Simulation summary

Within PBEsol, the Pd2Te3 (10-11) surface in R-3c (thickness t = 5.8 Å) is found to have a surface energy of 0.5 J/m2. CsScS2 in R3m was studied in LDA, where its theoretical smallest direct gap equals 2.033 eV. Within rMS-RPBEl, the Sc5ZrN6 (010) surface in C2/m (thickness t = 14.3 Å) is found to have a theoretical band gap of 0.0 eV. A Mg_Ag center (site 1 of 3) in Sc6IrAg5 in Immm (1 out of 10) was studied in PBEsol, where its density of states within about 0.4 eV of the Fermi level equals 0.837 states/eV per atom. A Rh_Ga (q = 0) center in Sc3Rh2PdGa3 in P31m (27 atoms per supercell) was studied in optB88-vdW, where its density of states within about 0.4 eV of the Fermi level equals 0.632 states/eV per atom. A Cu_Ni center in hexagonal perovskite barium nickel trioxide (1 out of 6) was studied in r2SCAN, where its lattice constant a equals 5.653 Å, its lattice constant c equals 4.801 Å, its mean distance from the doped site to its 6 nearest neighbours equals 1.929 Å and its change in volume per atom equals 0.508 %. Within PBEsol, Pt5Pd3 in R-3m is found to have a density of states within about 0.4 eV of the Fermi level of 1.580 states/eV per atom. ordered Cd0.8Zn0.2Se0.4S0.6 in P1 was studied in HSE06, where its density equals 4.991 g/cm³, its mean distance to the nearest neighbour equals 2.481 Å, its lattice constant a equals 5.898 Å, its lattice constant b equals 7.199 Å, its lattice constant c equals 7.221 Å and its mean distance from S to its 4 nearest neighbours equals 2.510 Å.